Calculated properties

[r²SCAN] α-PbF2 (010) (No. 62), 5.8 Å thin film: surface energy = 0.39 J/m²
[r²SCAN] Li4Na2HgPb (No. 123): density of states within about 0.4 eV of the Fermi level = 0.374 states/eV per atom
[r²SCAN] PdNiGe2 (Pmn21), (100) surface, 3.5 Å film: work function = 4.99 eV
[GGA-PBEsol] TiTaSiGe (No. 25), neutral Si vacancy (8-fold site), cell size N_atoms = 32: mean outward shift of the defect site's first shell of neighbours = -0.065 Å, largest shift of a host atom = 0.163 Å